Relaxed structures from a DFT study of the reaction GaCH3* → Ga* + CH3* (decomposition of an adsorbed fragment; the group's CH3 moves to a surface Ge atom that is bonded to its site) bridging neighbouring atoms of two dimers in one row (Si and Si) on otherwise clean Si0.5Ge0.5(001)-2×1, strained to the lattice of Si (−2.0%)

They can include metastable forms and reference structures, such as a clean host or a free molecule. Learned potentials proposed many of the starting structures, and made any amorphous part.

A slab (CGaGe56H35Si56), relaxed in r2SCAN+rVV10 with the first 64 atoms held:
149
Lattice="15.3748 0 0 0 15.3748 0 0 0 25" pbc="T T F"
H 1.922 0.803 6.033
H 5.766 0.766 6
H 9.609 0.803 6.033
H 13.453 0.766 6
H 1.922 3.04 6.033
H 9.609 3.04 6.033
H 5.766 3.078 6
H 13.453 3.078 6
H 1.922 4.647 6.033
H 5.766 4.647 6.033
H 9.609 4.61 6
H 13.453 4.61 6
H 1.922 6.884 6.033
H 5.766 6.884 6.033
H 9.609 6.921 6
H 13.453 6.921 6
H 1.922 8.453 6
H 5.766 8.453 6
H 9.609 8.453 6
H 13.453 8.491 6.033
H 13.453 10.728 6.033
H 1.922 10.765 6
H 5.766 10.765 6
H 9.609 10.765 6
H 1.922 12.335 6.033
H 5.766 12.335 6.033
H 9.609 12.297 6
H 13.453 12.335 6.033
H 1.922 14.571 6.033
H 5.766 14.571 6.033
H 9.609 14.609 6
H 13.453 14.571 6.033
Si 1.922 1.922 7.018
Ge 5.766 1.922 7.018
Si 9.609 1.922 7.018
Ge 13.453 1.922 7.018
Si 1.922 5.766 7.018
Si 5.766 5.766 7.018
Ge 9.609 5.766 7.018
Ge 13.453 5.766 7.018
Ge 1.922 9.609 7.018
Ge 5.766 9.609 7.018
Ge 9.609 9.609 7.018
Si 13.453 9.609 7.018
Si 1.922 13.453 7.018
Si 5.766 13.453 7.018
Ge 9.609 13.453 7.018
Si 13.453 13.453 7.018
Si 0 1.922 8.424
Ge 3.844 1.922 8.424
Si 7.687 1.922 8.424
Ge 11.531 1.922 8.424
Ge 0 5.766 8.424
Si 3.844 5.766 8.424
Ge 7.687 5.766 8.424
Ge 11.531 5.766 8.424
Ge 0 9.609 8.424
Si 3.844 9.609 8.424
Si 7.687 9.609 8.424
Si 11.531 9.609 8.424
Ge 0 13.453 8.424
Ge 3.844 13.453 8.424
Si 7.687 13.453 8.424
Si 11.531 13.453 8.424
Si 7.695 0.001 9.788
Si 15.332 0.027 9.813
Si 11.559 3.848 9.835
Ge 15.295 3.812 9.835
Si 3.861 3.87 9.792
Si 0.019 7.686 9.817
Ge 3.879 7.684 9.808
Ge 7.705 7.712 9.845
Ge 11.594 7.707 9.834
Ge 3.837 11.506 9.835
Si 7.668 11.53 9.777
Si 11.54 11.539 9.768
Si 15.34 11.537 9.816
Ge 7.638 3.823 9.851
Ge 11.56 15.337 9.88
Ge 3.87 15.373 9.871
Si 1.879 0.028 11.121
Ge 1.927 3.807 11.139
Si 1.929 7.719 11.125
Si 1.867 11.514 11.134
Si 9.604 11.573 11.069
Ge 9.626 3.817 11.203
Si 9.664 7.717 11.161
Si 9.567 15.336 11.181
Ge 5.699 3.847 11.341
Si 13.4 3.803 11.296
Ge 5.782 7.684 11.334
Ge 13.532 7.711 11.313
Ge 5.782 11.54 11.292
Ge 13.433 11.563 11.265
Ge 5.835 15.365 11.319
Si 13.495 15.358 11.319
Si 9.675 9.662 12.389
Si 1.925 1.882 12.51
Si 9.592 1.862 12.54
Ge 1.912 5.792 12.506
Si 1.916 9.616 12.472
Si 9.576 13.413 12.514
Ge 1.883 13.47 12.486
Ge 9.547 5.828 12.598
Si 13.427 1.907 12.692
Ge 13.526 5.724 12.748
Si 13.515 9.642 12.712
Ge 5.717 1.907 12.821
Ge 5.755 9.625 12.788
Ge 5.775 13.441 12.832
Si 13.425 13.469 12.751
Ge 5.782 5.772 12.85
Si 7.892 9.638 13.855
Ge 0.043 2.031 14.023
Si 3.69 9.509 14.042
Si 0.108 9.712 13.999
Ge 11.505 9.879 13.978
Si 0.023 13.273 14.041
Si 3.675 1.769 14.077
Ge 11.462 1.797 14.071
Ge 7.783 1.961 14.146
Si 0.116 5.626 14.12
Si 7.804 13.309 14.133
Ge 11.391 13.418 14.052
Si 3.713 13.612 14.08
Ge 11.537 5.741 14.173
Ge 3.74 5.928 14.164
Ge 7.769 5.739 14.289
Si 0.946 7.69 14.787
Ge 2.813 11.563 14.846
Ge 2.81 3.828 14.912
Si 10.468 3.775 14.872
Ge 10.607 7.839 14.871
Ge 0.899 15.304 14.901
Si 8.754 15.299 14.885
Si 8.552 11.391 15.299
Si 8.255 7.868 15.388
Si 0.512 11.489 15.527
Si 0.51 3.824 15.606
Si 3.144 7.782 15.581
Ge 11.033 11.577 15.719
Ge 11.029 15.302 15.679
Ge 3.276 15.37 15.721
Ge 8.249 3.796 15.817
Ga 7.417 9.823 16.731
H 4.927 9.631 17.136
C 5.783 9.756 17.805
H 5.667 10.685 18.363
H 5.797 8.909 18.491

A slab (CGaGe56H35Si56), relaxed in r2SCAN+rVV10 with the first 64 atoms held:
149
Lattice="15.3748 0 0 0 15.3748 0 0 0 25" pbc="T T F"
H 1.922 0.803 6.033
H 5.766 0.766 6
H 9.609 0.803 6.033
H 13.453 0.766 6
H 1.922 3.04 6.033
H 9.609 3.04 6.033
H 5.766 3.078 6
H 13.453 3.078 6
H 1.922 4.647 6.033
H 5.766 4.647 6.033
H 9.609 4.61 6
H 13.453 4.61 6
H 1.922 6.884 6.033
H 5.766 6.884 6.033
H 9.609 6.921 6
H 13.453 6.921 6
H 1.922 8.453 6
H 5.766 8.453 6
H 9.609 8.453 6
H 13.453 8.491 6.033
H 13.453 10.728 6.033
H 1.922 10.765 6
H 5.766 10.765 6
H 9.609 10.765 6
H 1.922 12.335 6.033
H 5.766 12.335 6.033
H 9.609 12.297 6
H 13.453 12.335 6.033
H 1.922 14.571 6.033
H 5.766 14.571 6.033
H 9.609 14.609 6
H 13.453 14.571 6.033
Si 1.922 1.922 7.018
Ge 5.766 1.922 7.018
Si 9.609 1.922 7.018
Ge 13.453 1.922 7.018
Si 1.922 5.766 7.018
Si 5.766 5.766 7.018
Ge 9.609 5.766 7.018
Ge 13.453 5.766 7.018
Ge 1.922 9.609 7.018
Ge 5.766 9.609 7.018
Ge 9.609 9.609 7.018
Si 13.453 9.609 7.018
Si 1.922 13.453 7.018
Si 5.766 13.453 7.018
Ge 9.609 13.453 7.018
Si 13.453 13.453 7.018
Si 0 1.922 8.424
Ge 3.844 1.922 8.424
Si 7.687 1.922 8.424
Ge 11.531 1.922 8.424
Ge 0 5.766 8.424
Si 3.844 5.766 8.424
Ge 7.687 5.766 8.424
Ge 11.531 5.766 8.424
Ge 0 9.609 8.424
Si 3.844 9.609 8.424
Si 7.687 9.609 8.424
Si 11.531 9.609 8.424
Ge 0 13.453 8.424
Ge 3.844 13.453 8.424
Si 7.687 13.453 8.424
Si 11.531 13.453 8.424
Si 7.663 -0.001 9.79
Si 15.32 0.03 9.808
Ge 7.677 3.816 9.843
Si 3.896 3.871 9.794
Si 11.583 3.851 9.847
Ge 3.831 7.683 9.815
Ge 7.671 7.718 9.849
Ge 11.557 7.71 9.837
Si 15.356 7.682 9.818
Ge 3.879 11.507 9.829
Si 7.698 11.527 9.77
Si 11.566 11.54 9.764
Si 15.372 11.532 9.812
Ge 15.317 3.815 9.851
Ge 11.535 15.34 9.864
Ge 3.837 15.372 9.876
Si 1.847 0.034 11.143
Ge 1.973 3.815 11.142
Si 1.876 7.713 11.141
Si 1.91 11.511 11.118
Si 9.637 11.547 11.064
Ge 9.649 3.837 11.213
Si 9.622 7.698 11.168
Si 9.545 15.349 11.165
Si 13.465 0.015 11.285
Ge 5.753 3.85 11.329
Si 13.427 3.838 11.326
Ge 5.734 7.681 11.331
Ge 13.493 7.68 11.312
Ge 5.83 11.534 11.289
Ge 13.465 11.539 11.259
Ge 5.791 15.362 11.329
Si 9.681 9.655 12.404
Si 1.918 1.897 12.524
Si 9.582 1.865 12.529
Ge 1.909 5.787 12.537
Si 1.921 9.627 12.466
Si 9.494 13.406 12.47
Ge 1.89 13.452 12.485
Ge 9.633 5.82 12.613
Si 13.432 1.915 12.691
Si 13.518 9.625 12.705
Si 13.512 13.481 12.672
Ge 5.716 1.921 12.818
Ge 13.437 5.739 12.826
Ge 5.776 5.772 12.844
Ge 5.756 9.614 12.782
Ge 5.787 13.432 12.834
Si 7.891 9.626 13.859
Ge 11.462 13.445 13.914
Ge 0.035 1.871 14.04
Ge 11.534 9.327 14.004
Si 0.11 9.532 13.991
Si 3.692 9.704 14.033
Ge 7.783 1.801 14.127
Si 3.682 2.004 14.085
Ge 11.46 2.05 14.067
Si 0.079 5.913 14.117
Si 3.725 13.287 14.065
Si 7.813 13.46 14.139
Si 0.036 13.577 14.069
Ge 3.756 5.638 14.213
Ge 11.423 5.805 14.236
Ge 7.766 5.94 14.276
Si 2.803 7.7 14.815
Ge 10.62 11.382 14.811
Si 0.927 11.561 14.761
Ge 10.448 0.02 14.907
Si 0.945 3.898 14.85
Ge 2.844 15.319 14.883
Ge 8.767 3.852 15.017
Si 8.27 11.444 15.328
Si 8.567 7.94 15.367
Si 0.575 7.763 15.52
Si 11.063 3.846 15.624
Ge 3.194 11.5 15.639
Si 8.175 15.288 15.621
Ge 0.462 0.003 15.69
Ge 3.203 3.75 15.751
Ge 11.045 7.715 15.806
Ga 7.459 9.561 16.773
H 4.999 9.846 17.304
C 5.883 9.675 17.924
H 5.755 8.745 18.479
H 5.974 10.511 18.617

A slab (CGaGe56H35Si56), relaxed in r2SCAN+rVV10 with the first 64 atoms held:
149
Lattice="15.3748 0 0 0 15.3748 0 0 0 25" pbc="T T F"
H 1.922 0.803 6.033
H 5.766 0.766 6
H 9.609 0.803 6.033
H 13.453 0.766 6
H 1.922 3.04 6.033
H 9.609 3.04 6.033
H 5.766 3.078 6
H 13.453 3.078 6
H 1.922 4.647 6.033
H 5.766 4.647 6.033
H 9.609 4.61 6
H 13.453 4.61 6
H 1.922 6.884 6.033
H 5.766 6.884 6.033
H 9.609 6.921 6
H 13.453 6.921 6
H 1.922 8.453 6
H 5.766 8.453 6
H 9.609 8.453 6
H 13.453 8.491 6.033
H 13.453 10.728 6.033
H 1.922 10.765 6
H 5.766 10.765 6
H 9.609 10.765 6
H 1.922 12.335 6.033
H 5.766 12.335 6.033
H 9.609 12.297 6
H 13.453 12.335 6.033
H 1.922 14.571 6.033
H 5.766 14.571 6.033
H 9.609 14.609 6
H 13.453 14.571 6.033
Si 1.922 1.922 7.018
Ge 5.766 1.922 7.018
Si 9.609 1.922 7.018
Ge 13.453 1.922 7.018
Si 1.922 5.766 7.018
Si 5.766 5.766 7.018
Ge 9.609 5.766 7.018
Ge 13.453 5.766 7.018
Ge 1.922 9.609 7.018
Ge 5.766 9.609 7.018
Ge 9.609 9.609 7.018
Si 13.453 9.609 7.018
Si 1.922 13.453 7.018
Si 5.766 13.453 7.018
Ge 9.609 13.453 7.018
Si 13.453 13.453 7.018
Si 0 1.922 8.424
Ge 3.844 1.922 8.424
Si 7.687 1.922 8.424
Ge 11.531 1.922 8.424
Ge 0 5.766 8.424
Si 3.844 5.766 8.424
Ge 7.687 5.766 8.424
Ge 11.531 5.766 8.424
Ge 0 9.609 8.424
Si 3.844 9.609 8.424
Si 7.687 9.609 8.424
Si 11.531 9.609 8.424
Ge 0 13.453 8.424
Ge 3.844 13.453 8.424
Si 7.687 13.453 8.424
Si 11.531 13.453 8.424
Si 7.663 -0.001 9.791
Si 15.32 0.031 9.807
Ge 7.677 3.816 9.843
Si 3.896 3.87 9.794
Si 11.583 3.85 9.848
Ge 3.831 7.684 9.815
Ge 7.671 7.718 9.848
Ge 11.557 7.709 9.836
Si 15.356 7.682 9.818
Ge 3.878 11.507 9.829
Si 7.697 11.527 9.77
Si 11.565 11.539 9.764
Si 15.372 11.532 9.812
Ge 15.318 3.815 9.851
Ge 11.535 15.34 9.864
Ge 3.837 15.372 9.876
Si 1.847 0.036 11.143
Ge 1.973 3.816 11.142
Si 1.876 7.716 11.142
Si 1.909 11.511 11.118
Si 9.637 11.547 11.064
Ge 9.649 3.836 11.214
Si 9.622 7.696 11.167
Si 9.546 15.348 11.166
Si 13.465 0.014 11.285
Si 13.427 3.836 11.326
Ge 5.753 3.851 11.329
Ge 5.734 7.683 11.331
Ge 13.493 7.679 11.312
Ge 5.83 11.534 11.288
Ge 13.464 11.537 11.259
Ge 5.791 15.363 11.329
Si 9.68 9.653 12.402
Si 1.918 1.899 12.526
Si 9.581 1.864 12.531
Ge 1.911 5.788 12.534
Si 1.922 9.629 12.47
Si 9.493 13.404 12.47
Ge 1.889 13.454 12.481
Ge 9.632 5.819 12.614
Si 13.431 1.913 12.691
Si 13.518 9.623 12.705
Si 13.511 13.48 12.671
Ge 5.716 1.922 12.819
Ge 13.437 5.738 12.825
Ge 5.776 5.774 12.843
Ge 5.756 9.615 12.782
Ge 5.787 13.433 12.834
Si 7.891 9.624 13.858
Ge 11.462 13.448 13.913
Ge 0.033 1.862 14.043
Ge 11.533 9.328 14.002
Si 0.108 9.523 13.994
Si 3.694 9.709 14.036
Ge 7.783 1.8 14.129
Si 3.684 2.009 14.088
Ge 11.46 2.051 14.068
Si 0.082 5.904 14.111
Si 3.722 13.294 14.061
Si 7.812 13.46 14.139
Si 0.038 13.569 14.065
Ge 3.756 5.645 14.209
Ge 11.424 5.806 14.236
Ge 7.766 5.937 14.277
Si 0.947 3.889 14.848
Si 2.804 7.706 14.818
Ge 10.617 11.385 14.806
Si 0.925 11.553 14.761
Ge 10.448 0.023 14.909
Ge 2.844 15.325 14.884
Ge 8.765 3.85 15.02
Si 8.269 11.443 15.328
Si 8.566 7.939 15.366
Si 0.575 7.753 15.518
Si 11.062 3.847 15.625
Ge 3.192 11.507 15.636
Si 8.173 15.287 15.622
Ge 0.461 15.368 15.691
Ge 3.206 3.757 15.75
Ge 11.045 7.717 15.805
Ga 7.459 9.559 16.773
H 5.052 10.095 17.379
C 5.897 9.691 17.941
H 5.634 8.711 18.339
H 6.11 10.375 18.764

A slab (CGaGe56H37Si56), relaxed in r2SCAN+rVV10 with the first 64 atoms held:
151
Lattice="15.3748 0 0 0 15.3748 0 0 0 25" pbc="T T F"
H 1.922 0.803 6.033
H 5.766 0.766 6
H 9.609 0.803 6.033
H 13.453 0.766 6
H 1.922 3.04 6.033
H 9.609 3.04 6.033
H 5.766 3.078 6
H 13.453 3.078 6
H 1.922 4.647 6.033
H 5.766 4.647 6.033
H 9.609 4.61 6
H 13.453 4.61 6
H 1.922 6.884 6.033
H 5.766 6.884 6.033
H 9.609 6.921 6
H 13.453 6.921 6
H 1.922 8.453 6
H 5.766 8.453 6
H 9.609 8.453 6
H 13.453 8.491 6.033
H 13.453 10.728 6.033
H 1.922 10.765 6
H 5.766 10.765 6
H 9.609 10.765 6
H 1.922 12.335 6.033
H 5.766 12.335 6.033
H 9.609 12.297 6
H 13.453 12.335 6.033
H 1.922 14.571 6.033
H 5.766 14.571 6.033
H 9.609 14.609 6
H 13.453 14.571 6.033
Si 1.922 1.922 7.018
Ge 5.766 1.922 7.018
Si 9.609 1.922 7.018
Ge 13.453 1.922 7.018
Si 1.922 5.766 7.018
Si 5.766 5.766 7.018
Ge 9.609 5.766 7.018
Ge 13.453 5.766 7.018
Ge 1.922 9.609 7.018
Ge 5.766 9.609 7.018
Ge 9.609 9.609 7.018
Si 13.453 9.609 7.018
Si 1.922 13.453 7.018
Si 5.766 13.453 7.018
Ge 9.609 13.453 7.018
Si 13.453 13.453 7.018
Si 0 1.922 8.424
Ge 3.844 1.922 8.424
Si 7.687 1.922 8.424
Ge 11.531 1.922 8.424
Ge 0 5.766 8.424
Si 3.844 5.766 8.424
Ge 7.687 5.766 8.424
Ge 11.531 5.766 8.424
Ge 0 9.609 8.424
Si 3.844 9.609 8.424
Si 7.687 9.609 8.424
Si 11.531 9.609 8.424
Ge 0 13.453 8.424
Ge 3.844 13.453 8.424
Si 7.687 13.453 8.424
Si 11.531 13.453 8.424
Si 7.668 -0.001 9.796
Si 15.315 0.03 9.813
Ge 7.675 3.817 9.839
Ge 15.322 3.816 9.848
Si 3.896 3.87 9.794
Si 11.587 3.851 9.844
Ge 3.828 7.683 9.813
Ge 7.663 7.712 9.842
Ge 11.552 7.708 9.832
Si 15.351 7.683 9.821
Si -0.001 11.535 9.813
Ge 3.88 11.508 9.83
Si 7.698 11.53 9.767
Si 11.568 11.54 9.766
Ge 11.532 15.34 9.868
Ge 3.839 15.37 9.879
Si 1.846 0.03 11.145
Ge 1.975 3.814 11.143
Si 1.874 7.715 11.141
Si 1.912 11.512 11.118
Si 9.634 11.55 11.059
Ge 9.649 3.82 11.201
Si 9.611 7.696 11.151
Si 9.546 15.335 11.18
Si 13.459 0.012 11.297
Ge 5.754 3.845 11.328
Si 13.433 3.834 11.32
Ge 5.731 7.69 11.329
Ge 13.482 7.699 11.313
Ge 5.833 11.54 11.287
Ge 13.472 11.553 11.262
Ge 5.795 15.356 11.334
Si 9.684 9.641 12.365
Si 1.919 1.896 12.523
Si 9.588 1.863 12.533
Ge 1.912 5.787 12.536
Si 1.924 9.627 12.466
Ge 1.896 13.449 12.492
Si 9.526 13.395 12.486
Ge 9.616 5.809 12.583
Si 13.43 1.921 12.695
Si 13.525 9.638 12.708
Si 13.493 13.485 12.699
Ge 5.718 1.917 12.82
Ge 13.467 5.746 12.805
Ge 5.761 5.774 12.834
Ge 5.765 9.623 12.779
Ge 5.809 13.428 12.847
Si 7.909 9.639 13.833
Ge 11.485 9.612 13.928
Ge 11.443 13.416 13.943
Ge 0.037 1.876 14.038
Si 0.118 9.548 13.991
Si 3.699 9.707 14.03
Ge 7.784 1.781 14.131
Si 3.682 1.998 14.084
Ge 11.461 2.061 14.076
Si 0.088 5.923 14.125
Si 3.738 13.284 14.07
Si 0.037 13.583 14.073
Ge 3.754 5.638 14.218
Ge 11.435 5.698 14.179
Ge 7.76 5.907 14.248
Si 7.844 13.444 14.152
Si 0.951 3.901 14.847
Si 2.809 7.705 14.816
Si 0.939 11.575 14.769
Ge 10.492 0.022 14.91
Ge 2.849 15.313 14.886
Ge 8.755 3.831 15.022
Ge 10.864 7.754 15.333
Si 8.372 11.425 15.298
Ge 10.806 11.492 15.277
Si 8.433 7.938 15.375
Si 0.582 7.777 15.522
Ge 3.207 11.498 15.644
Si 8.217 15.283 15.622
Ge 0.468 0.009 15.691
Si 11.057 3.835 15.667
Ge 3.207 3.746 15.752
H 11.457 7.904 16.743
H 11.452 11.511 16.67
Ga 7.462 9.693 16.776
H 4.991 9.738 17.298
C 5.881 9.63 17.924
H 5.829 8.679 18.454
H 5.89 10.454 18.637

A slab (CGaGe56H35Si56), relaxed in r2SCAN+rVV10 with the first 64 atoms held:
149
Lattice="15.3748 0 0 0 15.3748 0 0 0 25" pbc="T T F"
H 1.922 0.803 6.033
H 5.766 0.766 6
H 9.609 0.803 6.033
H 13.453 0.766 6
H 1.922 3.04 6.033
H 9.609 3.04 6.033
H 5.766 3.078 6
H 13.453 3.078 6
H 1.922 4.647 6.033
H 5.766 4.647 6.033
H 9.609 4.61 6
H 13.453 4.61 6
H 1.922 6.884 6.033
H 5.766 6.884 6.033
H 9.609 6.921 6
H 13.453 6.921 6
H 1.922 8.453 6
H 5.766 8.453 6
H 9.609 8.453 6
H 13.453 8.491 6.033
H 13.453 10.728 6.033
H 1.922 10.765 6
H 5.766 10.765 6
H 9.609 10.765 6
H 1.922 12.335 6.033
H 5.766 12.335 6.033
H 9.609 12.297 6
H 13.453 12.335 6.033
H 1.922 14.571 6.033
H 5.766 14.571 6.033
H 9.609 14.609 6
H 13.453 14.571 6.033
Si 1.922 1.922 7.018
Ge 5.766 1.922 7.018
Si 9.609 1.922 7.018
Ge 13.453 1.922 7.018
Si 1.922 5.766 7.018
Si 5.766 5.766 7.018
Ge 9.609 5.766 7.018
Ge 13.453 5.766 7.018
Ge 1.922 9.609 7.018
Ge 5.766 9.609 7.018
Ge 9.609 9.609 7.018
Si 13.453 9.609 7.018
Si 1.922 13.453 7.018
Si 5.766 13.453 7.018
Ge 9.609 13.453 7.018
Si 13.453 13.453 7.018
Si 0 1.922 8.424
Ge 3.844 1.922 8.424
Si 7.687 1.922 8.424
Ge 11.531 1.922 8.424
Ge 0 5.766 8.424
Si 3.844 5.766 8.424
Ge 7.687 5.766 8.424
Ge 11.531 5.766 8.424
Ge 0 9.609 8.424
Si 3.844 9.609 8.424
Si 7.687 9.609 8.424
Si 11.531 9.609 8.424
Ge 0 13.453 8.424
Ge 3.844 13.453 8.424
Si 7.687 13.453 8.424
Si 11.531 13.453 8.424
Si 7.666 -0.001 9.794
Si 15.316 0.029 9.811
Ge 7.672 3.818 9.838
Ge 15.324 3.815 9.846
Si 3.894 3.87 9.792
Si 11.586 3.852 9.844
Ge 3.828 7.683 9.812
Ge 7.665 7.713 9.847
Ge 11.552 7.708 9.834
Si 15.352 7.683 9.82
Si -0.001 11.534 9.812
Ge 3.881 11.508 9.829
Si 7.7 11.53 9.771
Si 11.568 11.54 9.768
Ge 11.531 15.34 9.868
Ge 3.837 15.371 9.878
Si 1.846 0.029 11.144
Ge 1.974 3.813 11.143
Si 1.874 7.713 11.14
Si 1.913 11.511 11.117
Si 9.638 11.557 11.067
Ge 9.647 3.827 11.2
Si 9.617 7.706 11.163
Si 9.543 15.336 11.177
Si 13.46 0.011 11.293
Ge 5.75 3.843 11.326
Si 13.435 3.829 11.316
Ge 5.728 7.686 11.329
Ge 13.484 7.696 11.313
Ge 5.832 11.541 11.288
Ge 13.473 11.551 11.261
Ge 5.793 15.356 11.331
Si 9.675 9.653 12.384
Si 1.918 1.895 12.523
Si 9.585 1.866 12.524
Ge 1.91 5.786 12.535
Si 1.923 9.626 12.464
Ge 1.896 13.448 12.491
Si 9.518 13.399 12.496
Ge 9.605 5.82 12.597
Si 13.431 1.917 12.691
Si 13.527 9.637 12.707
Si 13.497 13.485 12.694
Ge 5.715 1.915 12.817
Ge 13.472 5.739 12.799
Ge 5.757 5.769 12.833
Ge 5.755 9.621 12.776
Ge 5.806 13.431 12.847
Si 7.89 9.643 13.837
Ge 11.501 9.588 13.945
Ge 11.454 13.398 13.942
Ge 0.036 1.874 14.038
Si 0.118 9.546 13.99
Si 3.695 9.706 14.029
Ge 7.782 1.779 14.124
Si 3.681 1.998 14.083
Ge 11.457 2.042 14.06
Si 0.089 5.92 14.125
Si 3.736 13.283 14.069
Si 0.037 13.582 14.072
Ge 3.751 5.636 14.217
Ge 11.449 5.664 14.178
Si 7.834 13.448 14.157
Ge 7.745 5.912 14.261
Si 0.949 3.898 14.849
Si 2.804 7.703 14.813
Si 0.938 11.574 14.768
Ge 10.495 0.002 14.897
Ge 2.847 15.312 14.884
Ge 8.749 3.831 15.014
Ge 10.865 7.723 15.338
Si 8.348 11.428 15.298
Ge 10.802 11.482 15.289
Si 8.425 7.942 15.376
Si 0.578 7.776 15.522
Ge 3.207 11.497 15.645
Si 8.221 15.287 15.623
Ge 0.466 0.008 15.69
Si 11.052 3.806 15.658
Ge 3.206 3.744 15.753
Ga 7.436 9.696 16.772
H 4.963 9.601 17.283
C 5.853 9.604 17.918
H 5.868 8.688 18.508
H 5.795 10.472 18.575

A slab (CGaGe56H35Si56), relaxed in r2SCAN+rVV10 with the first 64 atoms held:
149
Lattice="15.3748 0 0 0 15.3748 0 0 0 25" pbc="T T F"
H 1.922 0.803 6.033
H 5.766 0.766 6
H 9.609 0.803 6.033
H 13.453 0.766 6
H 1.922 3.04 6.033
H 9.609 3.04 6.033
H 5.766 3.078 6
H 13.453 3.078 6
H 1.922 4.647 6.033
H 5.766 4.647 6.033
H 9.609 4.61 6
H 13.453 4.61 6
H 1.922 6.884 6.033
H 5.766 6.884 6.033
H 9.609 6.921 6
H 13.453 6.921 6
H 1.922 8.453 6
H 5.766 8.453 6
H 9.609 8.453 6
H 13.453 8.491 6.033
H 13.453 10.728 6.033
H 1.922 10.765 6
H 5.766 10.765 6
H 9.609 10.765 6
H 1.922 12.335 6.033
H 5.766 12.335 6.033
H 9.609 12.297 6
H 13.453 12.335 6.033
H 1.922 14.571 6.033
H 5.766 14.571 6.033
H 9.609 14.609 6
H 13.453 14.571 6.033
Si 1.922 1.922 7.018
Ge 5.766 1.922 7.018
Si 9.609 1.922 7.018
Ge 13.453 1.922 7.018
Si 1.922 5.766 7.018
Si 5.766 5.766 7.018
Ge 9.609 5.766 7.018
Ge 13.453 5.766 7.018
Ge 1.922 9.609 7.018
Ge 5.766 9.609 7.018
Ge 9.609 9.609 7.018
Si 13.453 9.609 7.018
Si 1.922 13.453 7.018
Si 5.766 13.453 7.018
Ge 9.609 13.453 7.018
Si 13.453 13.453 7.018
Si 0 1.922 8.424
Ge 3.844 1.922 8.424
Si 7.687 1.922 8.424
Ge 11.531 1.922 8.424
Ge 0 5.766 8.424
Si 3.844 5.766 8.424
Ge 7.687 5.766 8.424
Ge 11.531 5.766 8.424
Ge 0 9.609 8.424
Si 3.844 9.609 8.424
Si 7.687 9.609 8.424
Si 11.531 9.609 8.424
Ge 0 13.453 8.424
Ge 3.844 13.453 8.424
Si 7.687 13.453 8.424
Si 11.531 13.453 8.424
Si 7.676 -0.001 9.794
Si 15.316 0.029 9.816
Ge 7.674 3.815 9.83
Si 11.571 3.844 9.831
Ge 15.304 3.817 9.846
Si 3.881 3.876 9.805
Ge 3.854 7.687 9.804
Ge 7.682 7.717 9.841
Ge 11.541 7.711 9.836
Si 15.342 7.687 9.815
Ge 3.88 11.501 9.839
Si 7.712 11.529 9.77
Si 11.555 11.538 9.767
Si 15.367 11.528 9.823
Ge 11.545 15.341 9.864
Ge 3.843 15.373 9.884
Si 1.886 7.73 11.099
Si 1.908 11.509 11.137
Si 9.635 11.536 11.087
Si 1.846 0.036 11.152
Ge 1.942 3.817 11.162
Ge 9.644 3.825 11.193
Si 9.611 7.723 11.18
Si 9.562 15.338 11.167
Ge 5.754 3.839 11.314
Si 13.412 3.812 11.303
Ge 5.756 7.696 11.327
Ge 13.48 7.705 11.311
Ge 5.846 11.541 11.283
Ge 13.457 11.548 11.26
Ge 5.803 15.363 11.332
Si 13.466 15.37 11.304
Si 9.743 9.649 12.441
Si 9.601 1.865 12.513
Ge 1.981 5.841 12.515
Si 1.984 9.597 12.475
Si 9.574 13.408 12.478
Ge 1.91 13.453 12.505
Si 1.917 1.896 12.555
Ge 9.653 5.812 12.572
Si 13.42 1.908 12.691
Si 13.4 9.636 12.716
Si 13.467 13.469 12.709
Ge 5.746 1.923 12.822
Ge 13.369 5.729 12.76
Ge 5.786 5.764 12.806
Ge 5.784 9.634 12.785
Ge 5.828 13.432 12.836
Si 0.038 9.636 13.922
Si 7.916 9.645 13.862
Si 0.019 5.719 14.028
Si 3.736 9.681 14.044
Ge 11.449 13.266 13.997
Ge 0.011 1.807 14.071
Ge 7.816 1.781 14.124
Si 3.709 2.005 14.089
Ge 11.456 2.039 14.066
Ge 11.459 9.607 14.097
Si 3.764 13.306 14.07
Si 0.032 13.537 14.068
Si 7.873 13.498 14.108
Ge 3.773 5.703 14.165
Ge 11.41 5.82 14.234
Ge 7.778 5.868 14.216
Si 1.042 3.788 14.828
Si 0.925 7.689 14.776
Si 1.024 11.57 14.773
Ge 2.868 15.325 14.901
Ge 10.549 15.325 14.858
Ge 8.805 3.823 15.021
Si 8.601 11.516 15.13
Si 8.653 7.846 15.216
Si 3.254 7.744 15.283
Si 11.1 3.851 15.626
Ge 3.28 11.497 15.631
Si 8.272 15.293 15.614
Ge 3.28 3.792 15.715
Ge 11.067 11.483 15.703
Ge 0.48 15.319 15.7
Ge 11.115 7.775 15.757
Ga 7.876 9.717 16.616
C 3.657 7.813 17.117
H 4.743 7.81 17.242
H 3.254 6.943 17.637
H 3.262 8.72 17.577
